Simulation summary

With r2SCAN+rVV10, we obtain for a single Nb atom adsorbed at an A-type, square-microfaceted step of Cu(111) (remark: this method missed its lab check on metal adatoms; one such structure, met by chance) an adsorption energy from the free atom, once it has entered or rearranged the surface of -4.969 eV.